DFT results

With r²SCAN+rVV10//rev-vdW-DF2, we obtain for the reaction AlH2I* → AlHI* + H* on Al/Sc-terminated Al3Sc(111) (remark: this method puts whole depositions too far uphill) a reaction energy (each species adsorbed separately) of -0.45 eV.
Calculations on the splitting of adsorbed SiIN(C(CH3)(NCH3))(CH3) into surface-bound SiI and N,N'-dimethylacetamidinate fragments on the CsCl-type RuSi(110) face terminated by both ruthenium and silicon (Me-amd: N,N'-dimethylacetamidinate) with RPBE//rev-vdW-DF2 (remark: not checked against measurements) yield a reaction energy (each species adsorbed separately) of 0.32 eV.
With r²SCAN+rVV10//rev-vdW-DF2, we obtain for the decomposition of surface-bound CHCHCHCHCHCO to surface-bound CCHCHCHCHCO and hydrogen adatom on Rh(111) (remark: not checked against measurements; the slab's lower magnetic state isn't used) a reaction energy (each species adsorbed separately) of -0.30 eV.
Calculations on CH2NH* → CH2N* + H* on the Si-terminated C54-TiSi2(111) surface with optB88-vdW//rev-vdW-DF2 (remark: not checked against measurements) yield a reaction energy (each species adsorbed separately) of 0.24 eV.
With RPBE//rev-vdW-DF2, we obtain for the decomposition of adsorbed CH3C to adsorbed CH3 and adsorbed atomic carbon over the Mo/N-terminated (001) surface of β-Mo2N (remark: not checked against measurements) a reaction energy (each species adsorbed separately) of -0.09 eV.
Calculations on the decomposition of surface-bound SiF4 to surface-bound SiF3 and fluorine adatom on Ru(0001) with RPBE//rev-vdW-DF2 (remark: not checked against measurements) yield a reaction energy (each species adsorbed separately) of 0.51 eV.
Calculations on the reaction cyclo[CCCCHCH]* → CCHCHCC* on Al/Ir-terminated IrAl(110) with r²SCAN+rVV10//rev-vdW-DF2 (remark: not checked against measurements) yield a reaction energy (each species adsorbed separately) of -0.89 eV.
Calculations on CHCHCHCC(a) → CHCHCH(a) + C2(a) at the Al-terminated RuAl(100) surface with rev-vdW-DF2 (remark: not checked against measurements) yield a reaction energy (each species adsorbed separately) of 0.32 eV.
Calculations on the reaction Rh(CH3NC(CH3)NCH2)* → Rh* + CH3NC(CH3)NCH2* on Al/Rh-terminated RhAl(110) with RPBE//rev-vdW-DF2 (remark: this method puts whole depositions too far uphill) yield a reaction energy (each species adsorbed separately) of 0.00 eV.
Calculations on SiH4(a) → SiH3(a) + H(a) on the Si-terminated (10-12) face of TaSi2 with r²SCAN+rVV10//rev-vdW-DF2 (remark: not checked against measurements) yield a reaction energy (each species adsorbed separately) of -0.53 eV.
With rev-vdW-DF2, we obtain for SiClCH3* → CH3* + SiCl* on Si-terminated PtSi(011) (b < a < c) (remark: not checked against measurements) a reaction energy (each species adsorbed separately) of -0.50 eV.
With RPBE//rev-vdW-DF2, we obtain for the reaction SiCl3CH2CHCH2* → SiCl2CH2CHCH2* + Cl* on Si-terminated MnP-type RhSi(011) (axes b < a < c) (remark: not checked against measurements) a reaction energy (each species adsorbed separately) of -0.87 eV.
Calculations on the etch step (*Si)3SiF + FNO(g) → (*Si)2SiF2 + *Si(NO) (FNO breaking the Si-Si back bond) on Si(111) whose top-layer Si atoms each carry one F (surface area of 1.15 nm² per cell) with HSE06-D3(BJ)//r²SCAN+rVV10 (remark: not checked against measurements; other bonds change too) yield a reaction energy (from the separated reactants to the product) of -2.60 eV.
Calculations on dissociation of adsorbed Hf(N(CH3)2) into adsorbed Hf and adsorbed N(CH3)2 on Hf/N-terminated HfN(100) with r²SCAN+rVV10//rev-vdW-DF2 (remark: this method puts whole depositions too far uphill; the program warned about an electronic state) yield a reaction energy (each species adsorbed separately) of 0.87 eV.
Calculations on the reaction Si-N + NH3 → Si-NH2 + H-N of one molecule with one Si-N bond in a-SiCN:H (39 at.% H, Si36N22C28H54) (mean from a sample of 3 typical bonds) with r²SCAN on r²SCAN+rVV10 geometries (remark: the same calculation in r2SCAN+rVV10 missed its lab check on reaction energies; the glass is a bond-switching model; at some sites the attacked bond doesn't fully break) yield a reaction energy (from the free gas and the empty glass, negative if favourable) of 1.34 eV.
With RPBE//rev-vdW-DF2, we obtain for the reaction Ni(tmeda)Cl2* → Ni(tmeda)Cl* + Cl* on Ni/Si-terminated NiSi(111) (tmeda: tetramethylethylenediamine) (remark: this method puts whole depositions too far uphill; may be bound too weakly, as this method favours another spin) a reaction energy (each species adsorbed separately) of -1.81 eV.
Calculations on the reaction [C8H17S]* + Mo(CO)6 → [C8H17S]Mo(CO)5* + CO at a full inhibitor layer of 1-octanethiol (bound by OctSH + OH* → C8H17S* + H2O; 4.5 per nm²), less one molecule per cell, on amorphous Al2O3 with 7.2 OH per nm² (1.11 nm² cell) with ωB97M-V//r²SCAN+rVV10 (remark: not checked against measurements; one patch of a glass that a learned potential made; the slab has a lower form) yield a reaction energy (from the separated reactants to the adsorbed products) of 0.53 eV and a reaction energy (from the separated reactants to the separated products) of 0.69 eV.
Calculations on MoO(C2H4)Cl2* → MoOCl2* + C2H4* on Mo(110) with rev-vdW-DF2 (remark: this method puts whole depositions too far uphill) yield a reaction energy (each species adsorbed separately) of -0.10 eV.
Calculations on the elementary step HCOOH* → CHOH* + O* on F-covered Ir(111) with 11.6 preadsorbed F atoms per nm² (in-plane cell area 1.03 nm²) with RPBE//rev-vdW-DF2 (remark: not checked against measurements) yield a reaction energy (each species adsorbed separately) of 0.61 eV.
With PBE0-D3(BJ) on r²SCAN+rVV10 geometries, we obtain for the reaction Al-N + H2O → Al-OH + H-N of one molecule with one Al-N bond in glassy AlN (mean from a sample of 2 typical bonds) (remark: the same calculation in r2SCAN+rVV10 missed its lab check on reaction energies; a learned potential made the glass; the search is unsure in glasses with a metal; many such bonds gave no path; at some sites the attacked bond doesn't fully break) a reaction energy (from the free gas and the empty glass, negative if favourable) of 0.82 eV.
Calculations on the reaction Si-O + HF → Si-F + H-O of one molecule with one Si-O bond in Si30C10O55H30 model of organosilicate glass (SiCOH) with a methyl-to-silicon ratio of 1:3 (at one 1.63 Å bond selected for a low product energy, attacked Si coordinated by 3 O and 1 C, leaving O by 2 Si, Si–O–Si angle 151°) with r²SCAN+rVV10 (remark: this method missed its lab check on reaction energies; the glass is a bond-switching model) yield a reaction energy (from the free gas and the empty glass, negative if favourable) of -0.98 eV.
With r²SCAN+rVV10//rev-vdW-DF2, we obtain for the reaction Al(CH3CH(CH3)O)(CH3)* → Al(CH3CH(CH3)O)* + CH3* on Al-terminated γ-TiAl(110) (remark: this method puts whole depositions too far uphill; the slab's lower magnetic state isn't used) a reaction energy (each species adsorbed separately) of 0.98 eV.
With optB88-vdW//r²SCAN+rVV10, we obtain for the reaction [C4H10O3P]H* + Hf(NMe2)4 → [C4H10O3P]Hf(NMe2)3* + HNMe2 (Hf(NMe2)4 = tetrakis(dimethylamido)hafnium) at a full inhibitor layer of butylphosphonic acid (bound by BuPO3H2 + OH* → PC4H10O3* + H2O; 3.4 per nm²) on amorphous TiO2 with 4.1×10¹⁴ OH/cm² (A = 1.46 nm² per cell) (remark: not checked against measurements; one patch of a glass that a learned potential made; the separated products may be too high) a reaction energy (from the separated reactants to the separated products) of -1.83 eV.
With RPBE//r²SCAN+rVV10, we obtain for the etch step *WO + *Cl → WOCl(g) (the W is an adatom, and takes Cl from the terrace) on W(110) with its terrace covered by 0.9 Cl per nm² (surface area of 1.13 nm² per cell) (remark: not checked against measurements; the open-shell product is less sure) a reaction energy (to the separated products) of 4.60 eV, a desorption energy of the gaseous product of 3.63 eV and a desorption energy of the gaseous product (from its lowest adsorbed form found) of 5.30 eV.